DFT results

InGa2Al2As5 (R3m) | PET-OMAD-S (machine-learned potential) | G_VRH: 32.65 GPa | Young's modulus E in the Hill approximation: 83.37 GPa | isotropic Poisson ratio (VRH): 0.277 | Vickers hardness (empirical model): 4.930 GPa | polycrystalline P-wave velocity: 4.719 km/s | transverse wave speed cT in a polycrystalline solid: 2.622 km/s
ordered ZnS0.8Te0.2 (No. 119) | Stillinger-Weber (force field) | G_VRH: 26.64 GPa | Young's modulus E in the Hill approximation: 72.60 GPa | elastic stiffness coefficient c11: 159.6 GPa | elastic stiffness coefficient c12: 62.03 GPa | elastic stiffness coefficient c13: 67.62 GPa | elastic stiffness coefficient c33: 99.36 GPa
Cu-Rh-Co-Al compound Cu3RhCo2Al6 (No. 65) | PET-OMat-S (machine-learned potential) | G_VRH: 58.92 GPa | Young's modulus E in the Hill approximation: 155.7 GPa | highest Γ-point phonon frequency of the simulation cell: 358.0 cm-1 | isotropic Poisson ratio (VRH): 0.322 | polycrystalline P-wave velocity: 5.995 km/s | transverse wave speed cT in a polycrystalline solid: 3.073 km/s
Cd6Zn4S6TeSe3 (No. 1) | Stillinger-Weber (force field) | G_VRH: 34.47 GPa | Young's modulus E in the Hill approximation: 88.36 GPa | highest Γ-point phonon frequency of the simulation cell: 438.6 cm-1 | energy of mixing ΔE_mix (reference states: Cd3Zn2S3Se2 and Cd3Zn2S3Te2, both in space group Cm): -1.849 meV/atom | isotropic Poisson ratio (VRH): 0.282 | polycrystalline P-wave velocity: 4.723 km/s
aluminum indium gallium phosphide Al2InGa3P6 (No. 8) | PET-MAD-S 1.6 (machine-learned potential) | G_VRH: 43.37 GPa | Young's modulus E in the Hill approximation: 109.1 GPa | highest Γ-point phonon frequency of the simulation cell: 480.6 cm-1 | energy of mixing ΔE_mix (reference states: InGaP2 and AlGaP2, both in space group Cm): -2.402 meV/atom | isotropic Poisson ratio (VRH): 0.258 | Vickers hardness (empirical model): 6.548 GPa
sodium iridium platinum oxide Na8IrPtO8 (No. 83) | SevenNet-0 (machine-learned potential) | G_VRH: 11.24 GPa | Young's modulus E in the Hill approximation: 29.76 GPa | highest Γ-point phonon frequency of the simulation cell: 655.2 cm-1 | energy of mixing ΔE_mix (reference states: Na4IrO4 and Na4PtO4, both in space group I4/m): -3.406 meV/atom
cadmium mercury zinc telluride Cd3Hg5Zn2Te10 (No. 1) | PET-OMAD-S (machine-learned potential) | G_VRH: 13.91 GPa | Young's modulus E in the Hill approximation: 37.55 GPa | highest Γ-point phonon frequency of the simulation cell: 176.9 cm-1 | energy of mixing ΔE_mix (reference states: Cd4ZnTe5 and Hg4ZnTe5, both in space group Cm): 1.935 meV/atom
B1 scandium mononitride | PBE | G_VRH: 154.6 GPa | Young's modulus E in the Hill approximation: 368.3 GPa | elastic stiffness coefficient c11: 386.4 GPa | elastic stiffness coefficient c12: 105.1 GPa | elastic stiffness coefficient c44: 164.6 GPa | isotropic Poisson ratio (VRH): 0.191
Sn2Si3Ge5C10 (C2) | GFN1-xTB (tight binding) | G_VRH: 107.5 GPa | Young's modulus E in the Hill approximation: 267.8 GPa | highest Γ-point phonon frequency of the simulation cell: 760.3 cm-1 | energy of mixing ΔE_mix (reference states: SnSi4C5 and SnGe4C5, both in space group I-4m2): -47.29 meV/atom | isotropic Poisson ratio (VRH): 0.246 | Vickers hardness (empirical model): 16.23 GPa
ZnCdIn4O8 (F-43m) | PBE | G_VRH: 49.02 GPa | Young's modulus E in the Hill approximation: 130.5 GPa | highest Γ-point phonon frequency of the simulation cell: 591.9 cm-1 | energy of mixing ΔE_mix (reference states: ZnIn2O4 and CdIn2O4, both in space group Fd-3m): 9.733 meV/atom | isotropic Poisson ratio (VRH): 0.332 | polycrystalline P-wave velocity: 5.459 km/s
ZnMnTe2 (P312) | SevenNet-l3i5 (machine-learned potential) (remark: not the ground state) | G_VRH: 9.48 GPa | Young's modulus E in the Hill approximation: 26.55 GPa | elastic stiffness coefficient c11: 63.86 GPa | elastic stiffness coefficient c12: 41.81 GPa | elastic stiffness coefficient c13: 32.93 GPa | elastic stiffness coefficient c33: 60.04 GPa
Pd5Ni (P-3m1) | PET-OMat-S (machine-learned potential) | G_VRH: 45.97 GPa | Young's modulus E in the Hill approximation: 126.0 GPa | elastic stiffness coefficient c11: 240.5 GPa | elastic stiffness coefficient c12: 133.2 GPa | elastic stiffness coefficient c13: 111.8 GPa | elastic stiffness coefficient c33: 266.1 GPa